Within r²SCAN, Sc2Pt2Al [Immm] is found to have a shear modulus of 48.1 GPa, a Young's modulus of 129 GPa, a Poisson ratio of 0.35, a density of 9.24 g/cm³, a hydrostatic bulk modulus of 137 GPa and a universal anisotropy index of 1.8.